We ran r2SCAN+U on the (10-10) face of hexagonal FeInO3 (space group P6_3/mmc, No. 194) and found that its γ_surf is 1.2 J/m^2. We ran DFT-r2SCAN on Ba2CeZrO6 (space group R-3, No. 148) and found that its net spin moment is 0.0 μB/atom.